Calculated properties

Formula & Symmetry & System & Method & Result \\
\hline
tetragonal lead tin telluride PbSn4Te5 & #139 & - & DFT (r2SCAN) & volume 32.9 Å³ per atom \\
ZrNBr & - & two-dimensional crystal, under an in-plane biaxial strain of -1% & DFT-LDA & electron affinity 4.64 eV \\
orthorhombic copper hafnium titanium phosphide CuHfTiP3 & #25 & - & DFT-LDA & formation energy -0.81 eV per atom \\
tetragonal magnesium zinc oxide MgZnO2 & #123 & +2% uniaxial deformation along [100], cell otherwise fixed & PET-OMAD-S (machine-learned potential) & lowest optical phonon at the zone centre (negative if imaginary) 175.0 cm⁻¹ \\